| crystal | experiment | method | shear modulus [GPa] | Young's modulus of elasticity [GPa] |
|---|---|---|---|---|
| zinc(II) oxide | shear modulus 44 GPa (wurtzite, ceramic), Young's modulus 125 GPa (ceramic, approximate, extrapolated to zero porosity, ultrasonic velocity) | r²SCAN+U | 42 | 115 |
| antifluorite beryllium carbide | Young's modulus 314.4 GPa (CaF2 type) | r2SCAN | 243 | 524 |